{"formula": "As4P3Br3", "case": "neutral P vacancy (site 2 of 3) in a sheet, 30-atom cell, from the pure elements", "xc": "DFT-LDA", "remark": "doubtful: it includes the strain energy of another functional's geometry", "E_form [eV]": 0.5}
{"formula": "tetragonal Ti4Nb3Al9", "sg": "No. 123", "case": "neutral antisite Ti on the Nb sublattice (TiNb) (site 1 of 2), 32-atom cell, from the pure elements", "xc": "LAK", "remark": "doubtful: it includes the strain energy of another functional's geometry", "E_form [eV]": -0.2}
{"formula": "trigonal In4Al2PSb5", "sg": "No. 156", "case": "neutral antisite P on the In sublattice (PIn) (site 3 of 4), 36-atom cell, from the pure elements", "xc": "revTPSS", "remark": "doubtful: it includes the strain energy of another functional's geometry", "E_form [eV]": 1.4}
{"formula": "cubic cobalt", "sg": "No. 225", "case": "neutral lattice vacancy (VCo), 27-atom cell, from the pure elements", "xc": "GGA-PBE", "remark": "doubtful: it includes the strain energy of another functional's geometry", "E_form [eV]": 1.9, "measured": "Co (fcc, Fm-3m): vacancy formation energy 1.25 eV (polycrystal, 833 to 1333 K, inferred from quenched-in internal friction, attribution to single vacancies uncertain, quenching)"}
{"formula": "triclinic SiGe3S4Se4", "sg": "No. 1", "case": "neutral Ge vacancy (VGe) (site 1 of 3), 36-atom cell, from the pure elements", "xc": "PET-OMat-S (machine-learned potential)", "E_form [eV]": 2.7}
{"formula": "trigonal BaCd2P2", "sg": "No. 164", "case": "neutral P vacancy (VP), 30-atom cell, from the pure elements", "xc": "GGA-PBE", "remark": "doubtful", "E_form [eV]": 2.1}
{"formula": "Na2Ti2Sb2O", "sg": "I4/mmm", "case": "neutral Na vacancy, 35-atom cell, from the pure elements", "xc": "GGA-PBEsol", "E_form [eV]": 1.0}
{"formula": "trigonal AlScInN3", "sg": "No. 156", "case": "neutral N vacancy (VN) (next to 3 In and 3 Sc), 24-atom cell, from the pure elements", "xc": "AM05", "remark": "doubtful: it includes the strain energy of another functional's geometry", "E_form [eV]": 3.0}
{"formula": "wurtzite BP", "sg": "P63mc", "case": "neutral Cu interstitial, 36-atom cell, P-rich", "xc": "SevenNet-l3i5 (machine-learned potential)", "E_form [eV]": 2.2}
{"formula": "tetragonal In6P3As2Sb", "sg": "No. 115", "case": "neutral antisite Sb on the As sublattice (SbAs), 24-atom cell, from the pure elements", "xc": "MACE-MPA-0 (machine-learned potential)", "E_form [eV]": 0.5}
{"formula": "3R-CuRhO2", "case": "neutral O vacancy (VO), under +3% of biaxial strain in the (0001) plane, 28-atom cell, from the pure elements", "xc": "GGA-PBEsol", "E_form [eV]": 3.0}
{"formula": "tetragonal RbInS2", "sg": "No. 140", "case": "neutral S vacancy (VS), 32-atom cell, from the pure elements", "xc": "r²SCAN+D3(BJ)", "E_form [eV]": 3.0}
{"formula": "cubic Ca3PI3", "sg": "No. 221", "case": "neutral I vacancy (VI), 28-atom cell, from the pure elements", "xc": "r²SCAN", "remark": "doubtful: it includes the strain energy of another functional's geometry", "E_form [eV]": 3.8}
{"formula": "Fe2Co3Ga", "sg": "P4/mmm", "case": "neutral Co vacancy (next to 6 Co and 8 Fe), 24-atom cell, from the pure elements", "xc": "SevenNet-l3i5 (machine-learned potential)", "E_form [eV]": 1.3}
{"formula": "orthorhombic potassium stannate", "sg": "No. 62", "case": "neutral Sn vacancy (VSn), 24-atom cell, from the pure elements", "xc": "GGA-PBEsol", "E_form [eV]": 8.0}
{"formula": "Ga4Se3S", "sg": "P3m1", "case": "neutral S vacancy, 32-atom cell, from the pure elements", "xc": "MACE-MPA-0+D3(BJ) (machine-learned potential)", "E_form [eV]": 3.1}
{"formula": "rutile GeO2", "sg": "P42/mnm", "case": "neutral Ge vacancy, 24-atom cell, Ge-rich", "xc": "GGA-PBE", "E_form [eV]": 10.9}
{"formula": "trigonal In3GaTe2Se2", "sg": "No. 156", "case": "neutral Ga self-interstitial (Ga_i), 32-atom cell, from the pure elements", "xc": "optB88-vdW", "remark": "doubtful: it includes the strain energy of another functional's geometry", "E_form [eV]": 0.9}
{"formula": "monoclinic Pt3PdSi4", "sg": "No. 6", "case": "neutral Si vacancy (VSi) (site 1 of 4), 32-atom cell, from the pure elements", "xc": "PET-OMat-S (machine-learned potential)", "E_form [eV]": 1.0}
{"formula": "tetragonal Fe6PtNi", "sg": "No. 123", "case": "neutral antisite Ni on the Pt sublattice (NiPt), 32-atom cell, from the pure elements", "xc": "GGA-PBEsol", "E_form [eV]": 0.4}
{"formula": "trigonal Zn6S4SeTe", "sg": "No. 156", "case": "neutral antisite Te on the Zn sublattice (TeZn) (site 4 of 6), 36-atom cell, from the pure elements", "xc": "GGA-PBEsol", "E_form [eV]": 3.4}
{"formula": "trigonal Al3P2As", "sg": "No. 156", "case": "neutral antisite As on the Al sublattice (AsAl) (next to 1 As and 3 P), under -1.2% of biaxial strain in the (0001) plane ({111} on the underlying cubic axes), 24-atom cell, from the pure elements", "xc": "PET-OMat-S (machine-learned potential)", "E_form [eV]": 2.4}
{"formula": "Al5InN6", "sg": "P2/m", "case": "neutral Al vacancy (site 2 of 3), 24-atom cell, from the pure elements", "xc": "GGA-PBE", "remark": "doubtful: it includes the strain energy of another functional's geometry", "E_form [eV]": 6.8}
{"formula": "orthorhombic HfMoC", "sg": "No. 62", "case": "neutral Mo vacancy (VMo), 24-atom cell, from the pure elements", "xc": "GGA-PBE", "E_form [eV]": 3.7}